Simulation summary

| formula | symmetry | case | theory | energy gap Eg of the band structure used, at the HSE06+SOC level [eV] |
|---|---|---|---|---|
| Te7S2 | C2 | temperature: 300, bands: hse06, carriers: electrons, doping: 19 | r2SCAN's bands fitted to HSE06's (with spin-orbit coupling) | 0.95 |
| AlSb | F-43m | - | r2SCAN's bands fitted to HSE06's (with spin-orbit coupling) | 1.56 |
| Rb₂CdZn₂Sn₂Sb₆ | No. 121 | temperature: 600, bands: hse06, carriers: holes, doping: 19 | r2SCAN's bands fitted to HSE06's (with spin-orbit coupling) | 0.77 |
| Cu₂CdP₈ | No. 14 | temperature: 300, bands: hse06, carriers: holes, doping: 19 | r2SCAN's bands fitted to HSE06's (with spin-orbit coupling) | 1.28 |
| LiCu₂TaTe₄ | No. 111 | temperature: 600, bands: hse06, carriers: holes, doping: 19 | r2SCAN's bands fitted to HSE06's (with spin-orbit coupling) | 1.57 |
| BaLaThCuAu2Bi4 | Cc | temperature: 300, bands: hse06, carriers: holes, doping: 19 | r2SCAN's bands fitted to HSE06's (with spin-orbit coupling) | 0.17 |
| Se₅S | No. 5 | temperature: 600, bands: hse06, carriers: holes, doping: 19 | r2SCAN's bands fitted to HSE06's (with spin-orbit coupling) | 2.07 |
| Ba₃MgTe₂S₃ | No. 176 | temperature: 600, bands: hse06, carriers: electrons, doping: 19 | r2SCAN's bands fitted to HSE06's (with spin-orbit coupling) | 0.70 |
| KNaGa₂BiSb₇ | No. 31 | temperature: 600, bands: hse06, carriers: electrons, doping: 19 | r2SCAN's bands fitted to HSE06's (with spin-orbit coupling) | 0.63 |
| Mg2HgS3 | Fdd2 | - | r2SCAN's bands fitted to HSE06's (with spin-orbit coupling) | 2.74 |
| CaPb₄Se₅ | No. 166 | - | r2SCAN's bands fitted to HSE06's (with spin-orbit coupling) | 0.51 |
| LaIr4Sn3Sb9 | R3 | temperature: 300, bands: hse06, carriers: electrons, doping: 19 | r2SCAN's bands fitted to HSE06's (with spin-orbit coupling) | 0.51 |
| RhSbTe | P213 | temperature: 600, bands: hse06, carriers: electrons, doping: 19 | r2SCAN's bands fitted to HSE06's (with spin-orbit coupling) | 0.72 |
| MoTeSe | No. 164 | temperature: 900, bands: hse06, carriers: electrons, doping: 19 | r2SCAN's bands fitted to HSE06's (with spin-orbit coupling) | 0.93 |
| Au4WO5 | I4 | temperature: 600, bands: hse06, carriers: holes, doping: 19 | r2SCAN's bands fitted to HSE06's (with spin-orbit coupling) | 1.28 |
| PbBiTe₄ | No. 164 | temperature: 600, bands: hse06, carriers: holes, doping: 19 | r2SCAN's bands fitted to HSE06's (with spin-orbit coupling) | 0.19 |